Task: estimate the r2SCAN on r2SCAN+rVV10 geometries result for a surface Cu atom (bonded to H and 9 Cu; 0.1 Å above the adsorbate-free surface's top heavy atom) beside intact adsorbed SiHMe3 on clean Cu(111) surface (surface coverage 1.14 nm⁻²).
Answer: ground-state q_Bader(Cu) 0.05 e and final-state Bader charge of Cu, including the core-hole charge 0.55 e